Computed values

gaseous CF2C(OH)CHC(CF3)OH by PBE0-D3(BJ) -> dipole moment (magnitude) 3.64 D, HOMO eigenvalue -6.56 eV, calculated ΔE_HOMO-LUMO 5.48 eV, vibrational zero-point energy 225.6 kJ mol⁻¹, standard entropy S° at 298 K 436 J/(mol K)
gaseous RuH(dmbd)Br(CO)2, dmbd: 2,3-dimethylbutadiene by ωB97X-D3(BJ) -> magnitude of the dipole moment 6.70 D